r2SCAN+SOC predicts that conduction-band electrons in chalcopyrite MgSiAs2 has a Seebeck coefficient at 600 K (doping 1e+18 per cm³) of -464 μV/K, a Seebeck coefficient at 600 K (doping 1e+19 per cm³) of -273 μV/K, a Seebeck coefficient at 600 K (doping 1e+20 per cm³) of -135 μV/K and a Seebeck coefficient at 600 K (doping 1e+21 per cm³) of -68 μV/K.
HSE06+SOC gives holes in BiMg2ScO6 [R3] a Seebeck coefficient at 600 K (doping 1e+18 per cm³) of 860 μV/K, a Seebeck coefficient at 600 K (doping 1e+19 per cm³) of 662 μV/K, a Seebeck coefficient at 600 K (doping 1e+20 per cm³) of 464 μV/K and a Seebeck coefficient at 600 K (doping 1e+21 per cm³) of 267 μV/K.